First-principles data

compound & symmetry & method & result \\
\hline
tetragonal Bi$_{4}$AgRhLa$_{2}$ & P$\bar{4}$m2, no. 115 & r2SCAN+rVV10 & EFG V$_{zz}$ (La) -2.74 ×10²¹ V/m²; La-site field-gradient asymmetry parameter 0.85; La quadrupolar coupling constant C$_{Q}$ (absolute value) 13.7 MHz; position of the highest-frequency peak in the lanthanum NQR spectrum 2.70 MHz; EFG V$_{zz}$ (Rh) 4.01 ×10²¹ V/m²; Rh-site field-gradient asymmetry parameter 0.00 \\
triclinic C$_{10}$H$_{24}$Mn$_{2}$O$_{14}$ & P$\bar{1}$, no. 2 & r2SCAN+rVV10 & EFG V$_{zz}$ (Mn) -2.43 ×10²¹ V/m²; Mn-site field-gradient asymmetry parameter 0.49; Mn quadrupolar coupling constant C$_{Q}$ (absolute value) 19.4 MHz; position of the highest-frequency peak in the manganese NQR spectrum 5.58 MHz \\
orthorhombic AlCuNi & Pnma, no. 62 & DFT-r2SCAN & EFG V$_{zz}$ (Ni) -2.63 ×10²¹ V/m²; Ni-site field-gradient asymmetry parameter 0.10; Ni quadrupolar coupling constant C$_{Q}$ (absolute value) 10.3 MHz; position of the highest-frequency peak in the nickel NQR spectrum 5.17 MHz; EFG V$_{zz}$ (Cu) 2.38 ×10²¹ V/m²; Cu-site field-gradient asymmetry parameter 0.37 \\
orthorhombic Fe$_{10}$ZrSi$_{2}$ & Immm, no. 71 & DFT-r2SCAN & EFG V$_{zz}$ (Zr) -3.95 ×10²¹ V/m²; Zr-site field-gradient asymmetry parameter 0.23; Zr quadrupolar coupling constant C$_{Q}$ (absolute value) 16.8 MHz; position of the highest-frequency peak in the zirconium NQR spectrum 4.99 MHz; EFG V$_{zz}$ (Si) -3.45 ×10²¹ V/m²; Si-site field-gradient asymmetry parameter 0.31 \\